Q: What does RPBE//rev-vdW-DF2 give for the reaction Al(CH3)3* → Al(CH3)2* + CH3* on Mo(321) precovered with 3.0 (CH3)3CN per nm² (1.67 nm² cell) (remark: the layer has a lower arrangement that the search missed; the layer rearranges into a higher form than its reference, and a lower one may exist; the search may have missed a lower arrangement of the layer)?
A: The energy of the transition state relative to the gas-phase reactant is 1.43 eV.

Task: estimate the r²SCAN+rVV10//rev-vdW-DF2 result for the reaction CH3OH* → CH2OH* + H* on Ru(0001) precovered with 5.9 Cl per nm² (1.02 nm² cell) (remark: the same calculation in rev-vdW-DF2 missed its lab check on clean surfaces' barriers; any barrier to entering the layer is left out).
Answer: energy of the transition state relative to the gas-phase reactant -0.13 eV

Q: What does rev-vdW-DF2 give for the reaction Ir(acac)3* → Ir(CH3C(O)CC(CH3)O)(acac)2* + H* on Ir(211) precovered with 5.5 H per nm² (1.82 nm² cell, acac: acetylacetonate) (remark: this method missed its lab check on clean surfaces' barriers; any barrier to entering the layer is left out)?
A: The energy of the transition state relative to the gas-phase reactant is -0.97 eV.